Q: What does transition-state theory on rev-vdW-DF2//r2SCAN+rVV10 give for tetrakis(dimethylamido)hafnium adsorbed on a full inhibitor layer of imidazole (bound by imidazole + OH* → C3H3N2* + H2O; 3.3 per nm²) on a-HfO2 (6.7 OH/nm²) (surface cell area 1.19 nm²) (remark: not checked against measurements; one patch of a glass that a learned potential made; with estimated vibrations)?
A: The Arrhenius activation energy Ea,des for desorption of the intact molecule, T = 250 °C is 1.14 eV, the log10[k_des,mol (s⁻¹)] at 150 °C is 8.1, the log10[k_des,mol (s⁻¹)] at 250 °C is 10.7 and the log10[k_des,mol (s⁻¹)] at 350 °C is 12.5.